Calculated properties

V2N [#136]
functional: r2SCAN
enthalpy of formation: -1.0 eV atom⁻¹
experimental value: V2N (P-31m): formation enthalpy -264.5 kJ/mol (298 K)

NiCuAl2 [#44]
functional: RPA@r2SCAN
remark: doubtful: it includes the strain energy of another functional's geometry
enthalpy of formation: -0.3 eV atom⁻¹